When Ag at the Σ5 (001) twist grain boundary in fcc Cu (substituting for Cu, 1.56 solute atoms per nm²) is calculated with r²SCAN, the min. Ag-Cu interatomic distance, d_min is 2.65 Å, the Bader charge on the silver solute is -0.12 e and the GB expansion along the plane normal, referenced to the clean GB is 0.06 Å.